[r2SCANh] NaLiMnBr2Cl2 (Pm): net spin moment = 0.71 μ_B/atom
[GGA-PBEsol] uranium iron silicide (UFe2Si2) (I4/mmm, no. 139), (100)-oriented surface, d_slab = 7.8 Å (remark: doubtful): net spin moment = 0.08 μ_B/atom
[r²SCAN] Li2MnBr2Cl2 (Pmm2, no. 25): net spin moment = 0.71 μ_B/atom
[r²SCAN] vanadium cobalt germanide (VCoGe) (Pnma, no. 62), (010)-oriented surface, d_slab = 5.5 Å (remark: doubtful): net spin moment = 0.70 μ_B/atom
[GGA-PBEsol] Mn2IrCo2PdGa2 (P-4m2, no. 115): net spin moment = 1.13 μ_B/atom
[GGA-PBEsol] Fe-Co-Ni compound Fe3Co3Ni (I4mm, no. 107), (110)-oriented surface, d_slab = 6.9 Å: net spin moment = 1.96 μ_B/atom
[HSE] PuOCl (plutonium oxychloride) (P4/nmm, no. 129), (100)-oriented surface, d_slab = 7.9 Å: net spin moment = 1.67 μ_B/atom
[r²SCAN] NbCrP (P-62m): net spin moment = 0.00 μ_B/atom